Within PBEsol, AgEuSF (space group P4/nmm, #129) is found to have a transverse sound velocity v_t of the polycrystalline aggregate of 2.044 km s⁻¹ and a Θ_D (elastic) of 262.3 K.

Ra4As3PH4 (space group R3m) was studied in PBEsol, where its transverse sound velocity v_t of the polycrystalline aggregate equals 1.622 km s⁻¹ and its Θ_D (elastic) equals 179.4 K.

ordered SrSb2.5As0.5 (space group Cm, #8) was studied in PBEsol, where its transverse sound velocity v_t of the polycrystalline aggregate equals 1.675 km s⁻¹ and its Θ_D (elastic) equals 177.2 K.

Within PBEsol, Sn2CaK2S4 (space group C2/m, #12) is found to have a transverse sound velocity v_t of the polycrystalline aggregate of 1.931 km s⁻¹ and a Θ_D (elastic) of 205.8 K.